First-principles data

compound  space group  functional  result
CaAuAl  P4/nmm  PET-OMAD-S (machine-learned potential)  polycrystalline shear modulus in the Voigt-Reuss-Hill approximation 26.65 GPa; modulus of elasticity (Hill average) 70.04 GPa; c$_{11}$ 98.81 GPa; c$_{12}$ 33.73 GPa; c$_{13}$ 53.37 GPa; c$_{33}$ 86.40 GPa
Cd2 S2 Se1 Te3 Zn4  Cm  Stillinger-Weber (force field)  polycrystalline shear modulus in the Voigt-Reuss-Hill approximation 30.85 GPa; modulus of elasticity (Hill average) 80.14 GPa; Γ-point frequency of the computational cell's topmost phonon branch 414.2 cm^-1; enthalpy of mixing ΔH$_{mix}$ from the P3m1 end members CdZn$_{2}$STe$_{2}$ and CdZn$_{2}$SSe$_{2}$ 5.810 meV atom⁻¹; Poisson's ratio (Hill) 0.299; longitudinal acoustic velocity (polycrystalline average) 4.490 km s⁻¹
TlAlSe2  I4/mcm  PBEsol  polycrystalline shear modulus in the Voigt-Reuss-Hill approximation 17.08 GPa; modulus of elasticity (Hill average) 43.86 GPa; c$_{11}$ 50.84 GPa; c$_{12}$ 20.44 GPa; c$_{13}$ 18.83 GPa; c$_{33}$ 97.20 GPa
ordered Cs$_{0.5}$K$_{2.5}$H$_{2}$F  C2/m  HSE06  polycrystalline shear modulus in the Voigt-Reuss-Hill approximation 11.77 GPa; modulus of elasticity (Hill average) 28.85 GPa; enthalpy of mixing ΔH$_{mix}$ from the Immm end members K$_{3}$H$_{2}$F and Cs$_{3}$H$_{2}$F 16.11 meV atom⁻¹; Poisson's ratio (Hill) 0.226; longitudinal acoustic velocity (polycrystalline average) 3.851 km s⁻¹; isotropic aggregate V$_{S}$ 2.291 km s⁻¹
Al1 B5 V4  Amm2  PET-MAD-S 1.6 (machine-learned potential)  polycrystalline shear modulus in the Voigt-Reuss-Hill approximation 159.1 GPa; modulus of elasticity (Hill average) 374.7 GPa; Γ-point frequency of the computational cell's topmost phonon branch 879.5 cm^-1; Poisson's ratio (Hill) 0.178; longitudinal acoustic velocity (polycrystalline average) 9.022 km s⁻¹; isotropic aggregate V$_{S}$ 5.648 km s⁻¹
Bi1 P1 Sb2 Y4  P4/mmm  PET-OMat-S (machine-learned potential)  polycrystalline shear modulus in the Voigt-Reuss-Hill approximation 34.56 GPa; modulus of elasticity (Hill average) 87.01 GPa; Γ-point frequency of the computational cell's topmost phonon branch 177.1 cm^-1; enthalpy of mixing ΔH$_{mix}$ from the Pm$\bar{3}$m end members Y$_{4}$Sb$_{3}$Bi and Y$_{4}$P$_{3}$Bi 45.48 meV atom⁻¹; Poisson's ratio (Hill) 0.259; longitudinal acoustic velocity (polycrystalline average) 4.182 km s⁻¹
MgPb3S2Se2  R-3m  PET-OMat-S (machine-learned potential)  polycrystalline shear modulus in the Voigt-Reuss-Hill approximation 27.11 GPa; modulus of elasticity (Hill average) 69.28 GPa; c$_{11}$ 75.40 GPa; c$_{12}$ 35.68 GPa; c$_{13}$ 38.74 GPa; c$_{33}$ 93.82 GPa
As2 Be1 Si1  Pmn2$_{1}$  SevenNet-0 (machine-learned potential)  polycrystalline shear modulus in the Voigt-Reuss-Hill approximation 20.99 GPa; modulus of elasticity (Hill average) 56.88 GPa; Γ-point frequency of the computational cell's topmost phonon branch 449.3 cm^-1; Poisson's ratio (Hill) 0.355; longitudinal acoustic velocity (polycrystalline average) 4.818 km s⁻¹; isotropic aggregate V$_{S}$ 2.283 km s⁻¹